compound & symmetry & method & heat of formation [eV atom⁻¹] & experiment \\
\hline
Pt5InSi & P4/mmm & r²SCAN & -0.60 & - \\
YAl3Si & #156 & GGA-PBE & -0.21 & - \\
vanadium pentoxide & #199 & GGA-PBE & -2.31 & V2O5 (Pmmn): formation enthalpy = -373 kcal/mol (298 K) \\
BaMoAl4Ge2 & #123 & r²SCAN & -0.19 & - \\